Computed values

| formula | case | method | remark | thermodynamic threshold energy at 0 K [eV] |
|---|---|---|---|---|
| dissociative ionization of gaseous MoBr2(CO) to MoBr2⁺ + CO + 2e⁻ by electron impact | - | PBE0-D3(BJ)//ωB97X-D3(BJ) | not checked against measurements | 9.68 |
| gas-phase dissociative electron attachment e⁻ + Hf(EtCp)(NMe2)3 → Hf(NMe2)3 + EtCp⁻ | - | r²SCAN-D4//ωB97X-D3(BJ) | not checked against measurements | 2.48 |
| the gas-phase dissociative electron attachment e⁻ + (SiH2O)3 → H5O3Si3⁻ (SMILES O1[SiH]O[SiH2]O[SiH2]1) + H | parent molecule: cyclotrisiloxane | ωB97M-V//ωB97X-D3(BJ) | not checked against measurements | 2.20 |
| the gas-phase dissociative electron attachment e⁻ + RhCp(CO)(N2) → RhCp(N2)⁻ + CO | - | PBE0-D3(BJ)//ωB97X-D3(BJ) | not checked against measurements | 1.11 |
| gas-phase dissociative attachment (e + CF3CH2OCF2CHF2 → CF3 + CHF2CF2OCH2⁻) | parent molecule: 1,1,2,2-tetrafluoroethyl 2,2,2-trifluoroethyl ether | B2GP-PLYP-D3(BJ)//ωB97X-D3(BJ) | not checked against measurements | 2.96 |
| PH(NCO)⁻ formation by electron attachment to gas-phase PH2(NCO) with loss of a neutral hydrogen atom | - | r²SCAN-D4//ωB97X-D3(BJ) | not checked against measurements | 1.67 |
| gas-phase dissociative ionization e⁻ + Pt(acac)2 → Pt(acac)⁺ + acac + 2 e⁻ | acac: acetylacetonato | ωB97M-V//ωB97X-D3(BJ) | not checked against measurements | 11.80 |
| the gas-phase ion-pair formation e⁻ + Co2(CO)8 → Co(CO)4⁺ + Co(CO)4⁻ + e⁻ | - | r²SCAN-D4//ωB97X-D3(BJ) | not checked against measurements; a ground state's spin is unsure | 6.38 |
| gas-phase electron-impact dissociative ionization e + GeCl3Br → GeCl2Br⁺ + Cl + 2e | - | ωB97M-V//ωB97X-D3(BJ) | not checked against measurements | 12.08 |
| gas-phase dissociative electron attachment e⁻ + GeHEt → GeH + C2H5⁻ | - | CCSD(T)//ωB97X-D3(BJ) | not checked against measurements | 2.77 |
| gas-phase dissociative ionization e⁻ + Ta(NEt)H3 → TaH3⁺ + NEt + 2 e⁻ | - | ωB97M-V//ωB97X-D3(BJ) | not checked against measurements | 14.18 |
| gas-phase dissociative electron attachment e⁻ + ZrMeCl2 → ZrCl2 + CH3⁻ | - | CCSD(T)//ωB97X-D3(BJ) | not checked against measurements | 3.11 |
| appearance of Cl⁺ from gaseous AlCl(NH2)2 under electron impact (co-products: Al(NH2)2 + 2 e⁻) | - | B2GP-PLYP-D3(BJ)//ωB97X-D3(BJ) | not checked against measurements | 18.08 |
| gas-phase dissociative ionization e⁻ + SiH2(NHtBu) → SiH(NHtBu) + H⁺ + 2 e⁻ | - | ωB97M-V//ωB97X-D3(BJ) | not checked against measurements | 15.47 |
| dissociative ionization of gaseous RuH2Cl by electron impact to give rearranged RuH2⁺, neutral Cl and 2 outgoing electrons | - | PBE0-D3(BJ)//ωB97X-D3(BJ) | not checked against measurements; a species has a lower, rearranged form | 10.83 |
| NH3⁺ + HfF + 2e⁻ fragmentation channel of gas-phase HfF(NH3) under electron impact | - | PBE0-D3(BJ)//ωB97X-D3(BJ) | not checked against measurements | 10.97 |
| formation of the NbF4(CO)⁺/F⁻ ion pair in electron collisions with free NbF5(CO) molecules | - | B2GP-PLYP-D3(BJ)//ωB97X-D3(BJ) | not checked against measurements | 9.69 |
| reaction MoSCl4(g) + e⁻ → MoSCl3(g) + Cl⁻(g) | - | CCSD(T)//ωB97X-D3(BJ) | not checked against measurements; some of this molecule's thresholds have a large triples correction | -1.36 |
| gas-phase ion-pair formation e⁻ + GaMe(NiPr2) → GaMe⁺ + NiPr2⁻ + e⁻ | - | B2GP-PLYP-D3(BJ)//ωB97X-D3(BJ) | not checked against measurements | 8.62 |
| gas-phase electron-impact dissociative ionization e + AlCl2(OH) → AlCl(OH)⁺ + Cl + 2e | - | PBE0-D3(BJ)//ωB97X-D3(BJ) | not checked against measurements | 12.56 |
| the gas-phase ion-pair formation e⁻ + PtMe(cod) → PtMe⁻ + cod⁺ + e⁻ | cod: 1,5-cyclooctadiene | PBE0-D3(BJ)//ωB97X-D3(BJ) | not checked against measurements | 9.21 |
| the gas-phase dissociative ionization e⁻ + NI2 → NI⁺ + I + 2 e⁻ | - | r²SCAN-D4//ωB97X-D3(BJ) | not checked against measurements | 11.17 |
| appearance of O⁺ from gaseous WO(OH) under electron impact (co-products: W(OH) + 2 e⁻) | - | ωB97M-V//ωB97X-D3(BJ) | not checked against measurements; a ground state's spin is unsure | 21.21 |
| the gas-phase dissociative ionization e⁻ + RuFCl → RuCl + F⁺ + 2 e⁻ | - | ωB97M-V//ωB97X-D3(BJ) | not checked against measurements | 22.15 |